Q: What does PBEsol give for chalcopyrite AgGaS2 (I-42d)?
A: The lattice parameter a is 5.667 Å, the crystal density is 4.727 g/cm³, the average nearest-neighbor distance is 2.356 Å and the mean interatomic distance between sulfur and its 4 nearest neighbouring atoms is 2.404 Å.
Measurements on AgGaS2 (I-42d) find a = 5.757 Å and a density of 4.702 g/cm³ (298 K).

Q: What does PBE+D3(BJ) give for a two-dimensional (2D) nanosheet of Bi₃N₄ (bismuth nitride)?
A: The lattice parameter a is 3.516 Å, the average nearest-neighbor distance is 2.315 Å and the vertical height h between the lowest and highest atoms is 8.183 Å.